Calculated properties

Q: What does PBEsol+DMFT give for RbFeGaF₆ (rubidium iron gallium fluoride) in P312 (+2.4% shear strain between [0001] and [1-100])?
A: The largest local d moment surviving at long times in the paramagnet is 3.925 μB and the highest instantaneous on-site magnetic moment of the d electrons is 3.934 μB.